Compound; Method; Remark; SD over sites of E(OH beside 2 trapped e⁻) − E(hydride) at q = -1 [eV]
H interstitial in amorphous In-Sn-Zn-O (In:Sn:Zn = 3:1:2); r2SCAN meta-GGA; "a learned potential made the glass; not checked against measurements; some of its traps are shallow in r2SCAN, and may ionise in a larger cell"; 0.32